Bi2Sb3P3 [P4/mmm]
functional: r2SCAN+rVV10
volume: 25.3 Å³ per atom

monoclinic Al2 O5 Zr1 [C2/c, No. 15]
functional: r²SCAN
energy of formation: -3.30 eV per atom

(011̄2)-oriented rhombohedral Ca9 Nb7 O24 surface [R3̄, No. 148]
functional: GGA-PBEsol
surface energy: 1.24 J/m²

Sr2O(SO4) [C2/m]
functional: r²SCAN
net moment: 0.00 μB per atom

TaRuAs [Pnma], (210) surface
functional: r²SCAN
surface energy: 1.64 J/m²

orthorhombic zinc gallium sulfide (ZnGa₂S₄) [Imma, No. 74], (011)-oriented surface
functional: r²SCAN
surface energy: 0.11 J/m²

Na2CN2 [C2/m]
functional: diffusion Monte Carlo on cohesion (with LDA's fixed nodes, against r2SCAN)
correction by diffusion Monte Carlo to the cohesive energy: -0.01 eV per atom

tetragonal Bi1 Cu4 O3 [P4/nbm, No. 125]
functional: r2SCAN+rVV10
energy of formation: -0.49 eV per atom

Ba2Mn2O5 [C2]
functional: HSE
net moment: 0.00 μB per atom

triclinic Ba1 Cr1 Mo1 Te4 [P1, No. 1]
functional: r²SCAN
calculated band gap: 0.00 eV

monoclinic Cu3 Ru2 [C2/m, No. 12]
functional: r²SCAN
net moment: 0.00 μB per atom

orthorhombic Mn3 O4 Zn1 [Pmm2, No. 25]
functional: r2SCAN+U
shear modulus: 29 GPa
Young's modulus: 81 GPa

orthorhombic Ge2 O7 W1 [Immm, No. 71]
functional: r2SCAN+rVV10
calculated least direct gap: 2.11 eV

orthorhombic C1 O4 Ti1 [Imma, No. 74]
functional: r2SCAN+rVV10
volume: 11.8 Å³ per atom

tetragonal Mn4 N4 Nb1 [P4̄2m, No. 111]
functional: r²SCAN
remark: the magnetic order is undecided
net moment: 0.00 μB per atom

tetragonal Ir1 Mn1 [I4₁/amd, No. 141]
functional: r²SCAN
net moment: 0.00 μB per atom

BiMg3O5 [P-1]
functional: r2SCAN+rVV10
density: 6.02 g/cm³
energy above competing phases: 30 meV/atom
cohesive energy: 4.85 eV/atom

Ca2Cu2Te3 [C2/m]
functional: r²SCAN
energy of formation: -1.09 eV per atom

orthorhombic Cu1 Si1 Ta1 [Pnma, No. 62]
functional: r²SCAN
volume: 13.8 Å³ per atom

monoclinic Be2 Cu2 O5 [Pm, No. 6]
functional: r²SCAN
net moment: 0.02 μB per atom

triclinic Ge6 Nb1 [P1̄, No. 2]
functional: r²SCAN
volume: 20.0 Å³ per atom

rhombohedral Ir1 Pt1 S5 Zr1 [R3̄m, No. 166]
functional: r2SCAN+rVV10
energy of formation: -0.83 eV per atom

tetragonal Ca1 La3 Mg5 [I4₁/amd, No. 141]
functional: r²SCAN
energy of formation: -0.08 eV per atom

monoclinic F2 Nb1 Te1 [C2/m, No. 12]
functional: r2SCAN+rVV10
density: 5.82 g/cm³
energy above competing phases: 51 meV/atom
cohesive energy: 4.96 eV/atom